Simulation summary

- antiferrodistortive SrTiO$_{3}$, Ag$_{Ti}$ center, charge 0, spin 1/2, about C1 symmetry, nucleus: O with 1 Ti at 1.87 Å, 1 Ag at 2.10 Å and 3 Sr at 2.57 to 2.78 Å, 2.1 Å from the atom with the most spin: DFT-HSE06 (remark: this charge is never the stable one; some of the distortion may be the host's own) p-orbital spin population in the atom's PAW sphere 0.188 electrons
- aqueous conversion of [TiO(C2H4O2)(OH)2]²⁻ (distorted square pyramidal, singlet, ligand bound by 2 alcohol O) to [Ti(C2H4O2)(OH)4]²⁻ (octahedral, singlet, ligand bound by 2 alcohol O), balanced by liquid water; ligand, in any protonation state: ethylene glycol: PBE0-D3(BJ)/SMD//B3LYP-D4 with no outer waters (remark: not checked against measurements) standard-state Gibbs free energy change (25 °C) 11.9 kJ mol⁻¹
- cubic InP (F-43m), B$_{In}$-H$_{i}$ pair, charge +1, C3v symmetry, local vibrational mode: the 9th highest of 10, mostly of atoms other than the defect's H and B, in a phonon gap: DFT-r2SCAN 3rd highest kinetic energy distribution (KED) fraction among the 3 phosphorus atoms 1.97 Å from the defect's boron 0.02, fractional contribution of the defect's hydrogen atom to the kinetic energy of the mode 0.02
- an O vacancy near the interface of amorphous ZrO2 on amorphous Al2O3, 0.0 Å into the amorphous Al2O3 from interface 1, at a site bonded to 2 Al + 1 Zr, Fermi level at the VBM of amorphous ZrO2, against O2 molecules: HISS (remark: one site in one model; a lower structure may be missing; not checked against measurements) formation energy (q = +2) -4.17 eV
- bare Ti(0001), ordered monolayer of the thiol C6H6S (R-SH → RS* + ½ H2, R = phenyl), 4.49 molecules per nm², 2 per cell: BEEF-vdW on rev-vdW-DF2 geometries (remark: this kind of calculation missed its lab check; r2SCAN+rVV10's magnetism here may be an artefact; such changes were mostly too negative; a ring has leant over, and binds through its carbons; without spin, though the layer may be magnetic) coating-induced work function change -1.55 eV
- α-cristobalite SiO$_{2}$(101) with a single-silanol density of 4.9 nm⁻², band of the O-H stretch of hydrogen-bonded OH bonded to Si (one mode per cell) at the reacting site after the step In-O-H* + HfCl4 → In-O-HfCl3* + HCl (earlier: InMe3 binds at O-H and loses Me as CH4, then H2O replaces the grafted group's Me with OH, releasing CH4 (twice)), simulation cell of 1.6 nm²: r2SCAN+rVV10 (remark: such values missed their lab check in r2SCAN+rVV10; the product may have lower forms; rough for a hydrogen-bonded group) anharmonic vibrational frequency in the Morse approximation 2965 1/cm
- second intermediate in the aqueous cleavage of the In-O bond of In(OH)2(H2O)-OSi(OH)3 (a cluster model of a silicate of In) by H2O2 (keeping its O-O bond), 3 further explicit waters, etchant at 1 mol/L, a path on which the metal first binds the new group; at this point: with the bond whole and a new group other than water on the metal: B3LYP-D4/C-PCM r(In–O_leaving) 2.152 Å
- gallium zinc oxide (amorphous, 2 Ga per 1 Zn), O atom (bonded to 2 Ga and 1 Zn; 3.98 Å from the defect) at an O vacancy holding two H (charge 0; as two H on metals; the missing O was bonded to 2 Ga and 1 Zn; nearest metals Ga at 1.7 Å, Zn at 1.8 Å, Ga at 2.1 Å, Ga at 3.0 Å and Ga at 3.3 Å): DFT-r2SCAN (remark: such values missed their lab check; a learned potential made the glass) nuclear quadrupole coupling constant C_Q of ¹⁷O 5.67 MHz, quadrupolar asymmetry parameter η$_{Q}$ 0.26
- non-crystalline In–Ga–Zn oxide with [In]:[Ga]:[Zn] = 1:4:1, O atom (neighbours Ga at 1.80 Å (which has 4 O), Ga at 1.81 Å (4 O)), lower-energy rearrangement of defect-free quenched sample 4, with a broadening of 1 eV, photon energies calibrated to the peak measured for ZnO: r2SCAN with half a core hole (remark: such values missed their lab check; a learned potential made the glass) oxygen K-edge XAS onset (0.25 Mb cross-section threshold) 532.28 eV, normalized first moment of the O K-edge XAS spectrum over 528–548 eV 538.81 eV, photon energy of the 1st of 2 absorption maxima at the oxygen K edge 535.1 eV, energy of the 2nd of 2 peaks in the O K-edge XANES 537.8 eV
- N(CH$_{3}$)$_{3}$ release from AlH$_{3}$(N(CH$_{3}$)$_{3}$)* on Ru(0001) precovered with 11.8 F per nm², leaving AlH$_{3}$* and N(CH$_{3}$)$_{3}$*, A = 1.02 nm²: rev-vdW-DF2 (remark: this method missed its lab check on clean surfaces' barriers; only an estimate, as no saddle converged; the clean surface's value is doubtful) E$_{TS}$(covered) − E$_{TS}$(clean), both relative to the gas phase 1.08 eV
- gallium zinc oxide (amorphous, 5 Ga per 1 Zn), O atom (bonded to 3 Ga; 2.63 Å from the defect) at an O vacancy holding one H (charge +1; as H on metal; the missing O was bonded to 3 Ga; nearest metals Ga at 1.7 Å, Ga at 1.8 Å, Ga at 2.6 Å, Ga at 3.3 Å and Ga at 3.4 Å): HSE06 on r2SCAN geometries (remark: such values missed their lab check; a learned potential made the glass; includes a lasting rearrangement of the glass) nuclear quadrupole coupling constant C_Q of ¹⁷O 5.80 MHz
- GeH$_{4}$ on an initially clean (110) surface of In$_{0.5}$Ga$_{0.5}$As, intact molecule, surface coverage 0.69 nm^-2: r2SCAN+rVV10 (remark: the alloy is an ordered stand-in) slab deformation energy 0.01 eV, ΔE$_{def}$ of the adsorbate 0.02 eV, interaction energy of the deformed adsorbate and surface -0.38 eV, E$_{c}$^nl contribution to E$_{ads}$ -0.16 eV, change in zero-point energy upon adsorption 0.02 eV, highest harmonic ν̃ of the adsorbate 2188 1/cm